{"compound": "CaMg5Pt6", "space_group": "Cmmm", "method": "DFT-PBEsol", "remark": "without LO-TO splitting", "top zone-centre optical mode [cm-1]": 320}
{"compound": "Hf3S", "space_group": "I-4", "method": "DFT-HSE06", "E_f [eV/atom]": -0.73}
{"compound": "CrAlF6", "space_group": "R-3", "system": "(11-20) surface plane, thickness t = 5.0 Å", "method": "PBEsol+SOC", "net magnetic moment μ [μ_B/atom]": 0.38}
{"compound": "Sc2Se3", "space_group": "P-31c", "system": "neutral O at an interstitial site (O_i), 40-atom supercell, Se-rich conditions", "method": "DFT-HSE06", "remark": "doubtful: it includes the strain energy of another functional's geometry", "E_f [eV]": -1.22}
{"compound": "MgCdZnTe3", "space_group": "Cm", "system": "(010) surface plane, thickness t = 8.9 Å", "method": "HISS+SOC", "calculated direct band gap [eV]": 2.883}
{"compound": "Mg4IrPtAl2", "space_group": "P-6m2", "system": "(11-20) surface plane, thickness t = 8.6 Å", "method": "DFT-r2SCAN", "avg. NN distance r_NN [Å]": 2.620, "extent of the slab's atomic coordinates along the surface normal [Å]": 6.795, "shortest interatomic distance d_min [Å]": 2.391}
{"compound": "CdZn3S2Se2", "space_group": "Cm", "system": "substitutional Au on the Cd site (Au_Cd), substitution level 1/4", "method": "DFT-HSE06", "remark": "doubtful: it includes the strain energy of another functional's geometry", "energy of substitution [eV]": 2.76}
{"compound": "SrH4N2", "space_group": "I41/amd", "system": "(001) surface plane, thickness t = 8.2 Å", "method": "PBEsol+D3(BJ)", "electron affinity χ [eV]": 1.75}
{"compound": "TaV4Ga3", "space_group": "Immm", "system": "(100) surface plane, thickness t = 8.5 Å", "method": "DFT-r2SCAN", "work function φ [eV]": 4.02}
{"compound": "Pb8S5Se3", "space_group": "Pm", "system": "neutral Pb-on-S antisite (site 1 of 5), 32-atom cell, from the pure elements", "method": "DFT (LDA)", "remark": "doubtful: it includes the strain energy of another functional's geometry", "E_f [eV]": 3.03}
{"compound": "SrPdP", "space_group": "I41md", "method": "DFT-r2SCAN", "a [Å]": 4.245, "c-axis length [Å]": 14.43}
{"compound": "Cd2ZnS2Te", "space_group": "P3m1", "system": "substitutional In on the Cd site (In_Cd) (site 4 of 4), x_In = 6.25%", "method": "DFT-r2SCAN", "a [Å]": 4.233, "c-axis length [Å]": 20.59, "mean dopant-site bond length (CN = 4) [Å]": 2.608, "relative change in mean atomic volume [%]": 0.769}